DFT results

monoclinic LiAgCu2O4 (C2/m, #12)
functional: r2SCAN+rVV10
ΔE_f: -0.90 eV atom⁻¹

KCo4O8 (P-1)
functional: DFT-r2SCAN
remark: the magnetic order is undecided
largest local moment: 0.58 μB
saturation magnetisation μ_0M_s: 0.00 T
absolute spin polarisation at the Fermi level: 0.0 %
energy of the lowest non-ferromagnetic order relative to the ferromagnetic state: -3 meV per magnetic atom

MnPa2O6 (C2/c)
functional: r2SCAN+U
net magnetic moment μ: 0.00 μ_B/atom

orthorhombic UMoB4 (Cmmm, #65)
functional: DFT-PBEsol
remark: the magnetic order is undecided
net magnetic moment μ: 0.03 μ_B/atom

monoclinic Rb2YBiS4 (P2/m, #10)
functional: r2SCAN+rVV10
crystallographic density D_x: 4.48 g/cc
signed distance to the hull of all other phases (positive above): 0 meV/atom
cohesive energy of the solid: 4.17 eV atom⁻¹

U3Ir3In3H2 (P-62m)
functional: DFT-r2SCAN
crystallographic density D_x: 13.69 g/cc
cohesive energy of the solid: 5.01 eV atom⁻¹
electronic density of states at the Fermi level N(E_F): 0.694 per eV per atom

trigonal LuHfO2N (P3m1, #156)
functional: DFT-HSE06
computed bandgap: 3.84 eV

orthorhombic LiMg2PtIn2 (F222, #22)
functional: DFT-PBE
V/N: 19.9 A^3/atom